DFT results

Within r2SCAN meta-GGA, a PtTe₂ contact on Ge(100) is found to have a specific interfacial energy of 0.72 J m-2.

Within r2SCAN meta-GGA, a V contact on diamond(111) is found to have a specific interfacial energy of 1.69 J m-2.

an YC₂ contact on Ge(110) was studied in r2SCAN meta-GGA, where its specific interfacial energy equals -0.24 J m-2.

a RuSb contact on Si(111) was studied in r2SCAN meta-GGA, where its specific interfacial energy equals -0.07 J m-2.

a Rh contact on InAlAs₂(110) was studied in r2SCAN meta-GGA, where its specific interfacial energy equals 0.04 J m-2.

Within r2SCAN meta-GGA, a Lu contact on GaP(100) is found to have a specific interfacial energy of -3.12 J m-2.

a Gd₃Si₅ contact on AlGaN₂(0001̄) was studied in r2SCAN meta-GGA, where its specific interfacial energy equals 0.56 J m-2.

ErS on 4H-SiC(000-1) was studied in r2SCAN meta-GGA, where its specific interfacial energy equals 1.42 J m-2.

Within r2SCAN meta-GGA, Ga on SiGe(110) is found to have a specific interfacial energy of 0.81 J m-2.

Within r2SCAN meta-GGA, a Ru₂P contact on GaAs(100) is found to have a specific interfacial energy of 0.94 J m-2.

a TiAl contact on Si(110) was studied in r2SCAN meta-GGA, where its specific interfacial energy equals 0.19 J m-2.

Within r2SCAN meta-GGA, a C₄₉-TiSi₂ contact on Si(100), with Au segregation is found to have a specific interfacial energy of 1.45 J m-2.

a ZrIr₂ contact on H-terminated diamond(110) was studied in r2SCAN meta-GGA, where its specific interfacial energy equals 1.45 J m-2.

Within r2SCAN meta-GGA, a Li contact on BeTe(001) is found to have a specific interfacial energy of -2.70 J m-2.

a Hf₂Ni contact on AlGaN₂(0001̄) was studied in r2SCAN meta-GGA, where its specific interfacial energy equals -1.25 J m-2.

WN on 6H-SiC(0001) was studied in r2SCAN meta-GGA, where its specific interfacial energy equals 0.35 J m-2.